SrCaAs4 (space group C2/m) | vdW-DF3-opt1 | density of states within about 0.2 eV of the Fermi level: 0.404 states/eV per atom
SbGa₃S₄Te₂ (space group Cm, no. 8) | DFT (PBEsol) | formation energy: -0.38 eV/atom
CdZn₄Se₄Te (space group R3m, no. 160) | PET-OMat-S (machine-learned potential) | bulk modulus: 48 GPa
HgCdSeTe (space group P3m1) | SevenNet-0 (machine-learned potential) | bulk modulus: 37 GPa
Gd₂Zn₂Cu (space group C2/m, no. 12) | PET-OMat-S (machine-learned potential) | volume: 21.6 Å³/atom
Cd₆S₂Se₃Te (space group Cm, no. 8), biaxial ε∥ = +1.6%, (001) plane | HSE06 hybrid DFT | volume: 29.1 Å³/atom
RuRhCo₆ (space group Pmm2, no. 25), biaxial ε∥ = +1%, (001) plane | r2SCAN meta-GGA | density of states within about 0.2 eV of the Fermi level: 0.959 states/eV per atom | spin polarisation near the Fermi level: -33.78 % | largest spin moment on one atom: 1.911 μB
VIn3O6 (space group R3), spins alternating (0001) planes | DFT (PBEsol) | net magnetic moment: 0.00 μB/atom
W₅Te₈ (space group C2/m, no. 12) | DFT (PBEsol) | density of states within about 0.4 eV of the Fermi level: 0.560 states/eV per atom
Pt₈Ni (space group I4/mmm, no. 139) | DFT-LDA | net magnetic moment: 0.20 μB/atom
CsAg₂AuS₂ (space group C2/c, no. 15) | MACE-MPA-0 (machine-learned potential) (remark: without LO-TO splitting) | highest zone-center phonon frequency: 356 cm-1
PtAg₃ (space group I4/mmm, no. 139) | EAM (force field) | bulk modulus: 146 GPa
Cs3SF (space group Pm-3m), on the lattice of Rb3SF | GW (G0W0 from r²SCAN) | extinction coefficient at 589 nm: 0.000
Nb₂W₇ (space group P3̄m1, no. 164) | HSE06 hybrid DFT (remark: doubtful: it includes the strain energy of another functional's geometry) | formation energy: -0.06 eV/atom
GdPd3B (space group Pm-3m) | PBEsol+DMFT | mass enhancement of the quasiparticles: 1.022
C₈H₁₈N₂S₄ (space group C2/m, no. 12) | r²SCAN+D3(BJ) | formation energy: -0.16 eV/atom
Mg3Hg4Se2Te5 (space group R3m), +0.8% uniaxial strain along [0001] | PET-OMat-S (machine-learned potential) | volume: 33.8 Å³/atom
Ti₂Sn₃S₅Se₅ (space group Cm, no. 8), biaxial ε∥ = +4.5%, (001) plane | rev-vdW-DF2 | volume: 24.1 Å³/atom
GdYP2 (space group R-3m), +2.4% biaxial strain in the (0001) plane | PBEsol+U | density of states within about 0.2 eV of the Fermi level: 0.121 states/eV per atom | spin polarisation near the Fermi level: 8.78 % | largest spin moment on one atom: 7.037 μB
CaZnO₂ (space group Pmmn, no. 59), biaxial ε∥ = +1.2%, (001) plane | PET-OMAD-S (machine-learned potential) | volume: 11.7 Å³/atom
SrCaCd2O4 (space group I4/mmm) | DFT (PBEsol) | volume: 15.0 Å³/atom
Ba₄Zr₃O₁₀ (space group I4/mmm, no. 139) | SevenNet-l3i5+D3(BJ) (machine-learned potential) | lowest optical phonon at the zone centre (negative if imaginary): 53.26 cm⁻¹
ThCr2Si2-type BaPd₂As₂ | HSE12s | volume: 20.8 Å³/atom
Zr₃NbAl₂C₂ (space group P6̄m2, no. 187) | r2SCAN meta-GGA | volume: 16.6 Å³/atom